DFT results

When rhombohedral LaLiSTe in #166 (under biaxial strain of +0.75% in the (101̄0) plane) is calculated with HSE06, the strain perpendicular to the (101̄0) plane is -0.687 %. We ran HSE06 on tetragonal LuRuIrGa₂ in #119 (at the lattice parameters of LaRuIrGa₂) and found that its density of electronic states g(E) within roughly 0.2 eV on either side of the Fermi level is 0.171 states/eV per atom. We ran LDA on orthorhombic Ta₂TiMo₉ in #71 (remark: doubtful: it includes the strain energy of another functional's geometry) and found that its ΔEf is -0.11 eV/atom. When cubic MgZrIrIn in #216 is calculated with CAM-B3LYP, the calculated smallest direct gap is 4.244 eV. We ran HSE06 on orthorhombic CdHg₄Se₃Te₂ in #44 (under biaxial strain of +0.8% in the (001) plane) and found that its mean atomic volume is 31.8 Å³/atom. We ran HISS on cubic perovskite calcium zirconium oxide and found that its calculated band gap Eg is 5.77 eV. When hexagonal WTiGe₂ in #187 is calculated with optB88-vdW, the density of electronic states g(E) within roughly 0.2 eV on either side of the Fermi level is 0.576 states/eV per atom and the average band velocity magnitude at EF is 3.905 10⁵ m/s. When tetragonal Ag₂InBS₄ in #82 (under biaxial strain of +2% in the (001) plane) is calculated with PBEsol (remark: without LO-TO splitting), the highest optical phonon frequency at Γ is 602 cm⁻¹. We ran PBEsol on calcite-type cadmium(II) carbonate (at 6 GPa) and found that its elastic modulus C33 is 120.1 GPa, its elastic modulus C44 is 42.84 GPa, its Poisson's ratio νH in the Hill approximation is 0.368, its isotropic aggregate VP is 5.873 km/s, its transverse elastic wave velocity in the polycrystal is 2.685 km/s and its θD from elastic constants is 406.8 K. We ran PBEsol on L12 TiIr₃ and found that its density of electronic states g(E) within roughly 0.2 eV on either side of the Fermi level is 0.666 states/eV per atom, its average band velocity magnitude at EF is 4.910 10⁵ m/s, its intraband plasma frequency ωp (isotropic average) is 6.119 eV and its orientationally averaged ρλ figure of merit is 7.538 10⁻¹⁶ Ω m². We ran LDA on hexagonal Li₆PN in #187 (1:1 superlattice) and found that its calculated band gap Eg is 0.54 eV. We ran PBEsol on orthorhombic ordered Cd₀.₄Zn₀.₆S in #44 and found that its lowest zone-centre optic mode frequency (negative when imaginary) is 47.64 cm⁻¹, its direction-averaged lattice contribution to the thermal conductivity at 300 K is 11.26 W/mK and its lattice thermal conductivity (κxx + κyy + κzz)/3 at 300 K with one isotope per element is 11.81 W/mK.